First-principles data

- Ba2CdPoO6 (space group #225): DFT-r2SCAN lattice constant a 8.540 Å